DFT results

- silicon, As_Si-In_Si associate, charge 0, atom: As with 3 Si at 2.39 Å and 1 In at 2.62 Å, part of the defect: HSE06 ΔSCF on r²SCAN geometries (remark: such values missed their lab check; one k-point can split like atoms by about 0.3 eV) As 3d binding energy minus that of arsenic substituting for silicon in charge state +1 -0.79 eV